DFT results

## W (110), bare, MoCl5 adsorbed on a full inhibitor layer of phenylphosphonic acid (bound by PhPO3H2 → PC6H6O3* + ½ H2; 2.0 per nm²), less one molecule per cell,, supercell area of 1.48 nm²
transition-state theory on r2SCAN+rVV10 results
remark: not checked against measurements; with estimated vibrations
k_B T² d ln k_des/dT for molecular desorption at 400 °C: 6.71 eV
lg(A/s⁻¹) for desorption of the undissociated molecule, T = 400 °C: 18.7
log10(k_des/s⁻¹) for molecular desorption at 250 °C: -46.0
log10(k_des/s⁻¹) for molecular desorption at 400 °C: -31.5
log10(k_des/s⁻¹) for molecular desorption at 550 °C: -22.4

## hydroxylated α-cristobalite SiO2(101) (4.9 single silanols/nm²), (cyclopentadienyl)tris(dimethylamido)hafnium adsorbed, supercell area of 1.63 nm²
transition-state theory on r2SCAN+rVV10 results
remark: not checked against measurements
k_B T² d ln k_des/dT for molecular desorption at 250 °C: 1.05 eV
lg(A/s⁻¹) for desorption of the undissociated molecule, T = 250 °C: 19.7
log10(k_des/s⁻¹) for molecular desorption at 150 °C: 7.2
log10(k_des/s⁻¹) for molecular desorption at 250 °C: 9.6
log10(k_des/s⁻¹) for molecular desorption at 350 °C: 11.2
log10(k_des/s⁻¹) for molecular desorption at 450 °C: 12.3

## hydroxylated rutile SnO2(110), with 4.7 terminal OH and 4.7 bridging OH per nm², MoOCl4 adsorbed, 1.29 nm² cell
transition-state theory on r2SCAN+rVV10 results
remark: not checked against measurements; a lower, reacted state exists; includes a surface proton's move; sensitive to the slab's thickness
k_B T² d ln k_des/dT for molecular desorption at 250 °C: 1.20 eV
lg(A/s⁻¹) for desorption of the undissociated molecule, T = 250 °C: 17.3
log10(k_des/s⁻¹) for molecular desorption at 150 °C: 3.0
log10(k_des/s⁻¹) for molecular desorption at 250 °C: 5.8
log10(k_des/s⁻¹) for molecular desorption at 350 °C: 7.6
log10(k_des/s⁻¹) for molecular desorption at 450 °C: 8.9

## amorphous HfO2 with 6.7 OH/nm², HfI4 adsorbed on a full inhibitor layer of (dimethylamino)trimethylsilane (bound by SiMe3(NMe2) + H* → SiC3H9* + C2H7N; 2.5 per nm²), supercell area of 1.19 nm²
transition-state theory on HSE06-D3(BJ)//r2SCAN+rVV10 results
remark: not checked against measurements; one patch of a glass that a learned potential made; with estimated vibrations
k_B T² d ln k_des/dT for molecular desorption at 250 °C: 1.61 eV
log10(k_des/s⁻¹) for molecular desorption at 150 °C: -0.6
log10(k_des/s⁻¹) for molecular desorption at 250 °C: 3.1
log10(k_des/s⁻¹) for molecular desorption at 350 °C: 5.6

## wz-CoO(0001) with 5.7 bridging OH nm⁻², as a model of the native oxide on cobalt, tetrakis(dimethylamido)hafnium adsorbed on a full inhibitor layer of butylphosphonic acid (bound by BuPO3H2 → PC4H10O3* + H*; 2.8 per nm²), supercell area of 1.40 nm²
transition-state theory on r2SCAN+rVV10 results
remark: not checked against measurements; with estimated vibrations
k_B T² d ln k_des/dT for molecular desorption at 250 °C: 0.87 eV
lg(A/s⁻¹) for desorption of the undissociated molecule, T = 250 °C: 19.1
log10(k_des/s⁻¹) for molecular desorption at 150 °C: 8.8
log10(k_des/s⁻¹) for molecular desorption at 250 °C: 10.8
log10(k_des/s⁻¹) for molecular desorption at 350 °C: 12.1

## Mo (110), bare, triisobutylaluminium adsorbed on a full inhibitor layer of aniline (bound by aniline → C6H6N* + ½ H2; 2.6 per nm²), less one molecule per cell,, supercell area of 1.54 nm²
transition-state theory on rev-vdW-DF2//r2SCAN+rVV10 results
remark: not checked against measurements; with estimated vibrations
k_B T² d ln k_des/dT for molecular desorption at 250 °C: 1.48 eV
log10(k_des/s⁻¹) for molecular desorption at 150 °C: 1.8
log10(k_des/s⁻¹) for molecular desorption at 250 °C: 5.2
log10(k_des/s⁻¹) for molecular desorption at 350 °C: 7.5

## Cu (111), bare, tricarbonyl(trimethylenemethane)ruthenium adsorbed on a full inhibitor layer of (dimethylamino)dimethyl(octyl)silane (bound by SiMe2(nOct)(NMe2) → SiC12H28N* + ½ H2; 1.3 per nm²), supercell area of 1.48 nm²
transition-state theory on r2SCAN+rVV10 results
remark: not checked against measurements; with estimated vibrations
k_B T² d ln k_des/dT for molecular desorption at 250 °C: 0.47 eV
lg(A/s⁻¹) for desorption of the undissociated molecule, T = 250 °C: 17.6
log10(k_des/s⁻¹) for molecular desorption at 150 °C: 11.9
log10(k_des/s⁻¹) for molecular desorption at 250 °C: 13.0

## Ru(0001), with a full layer of H in fcc hollows, tricarbonyl(2,3-dimethylbutadiene)ruthenium adsorbed, 1.01 nm² cell
transition-state theory on r2SCAN+rVV10 results
remark: not checked against measurements; another reaction may be faster
k_B T² d ln k_des/dT for molecular desorption at 250 °C: 0.59 eV
lg(A/s⁻¹) for desorption of the undissociated molecule, T = 250 °C: 17.4
log10(k_des/s⁻¹) for molecular desorption at 150 °C: 10.4
log10(k_des/s⁻¹) for molecular desorption at 250 °C: 11.7
log10(k_des/s⁻¹) for molecular desorption at 350 °C: 12.6